Computed values

compound	system	method	remark	stable charge with the Fermi level at the VBM of ZnO [e]	stable charge with the Fermi level at the CBM of ZnO [e]
N on O's site near the interface of amorphous Al2O3 on ZnO(11-20)	at a depth of 2.3 Å in the ZnO from interface 1	DFT-HSE06	one site in one model; shallow levels aren't counted; a more oxidized form may be more stable	3	-1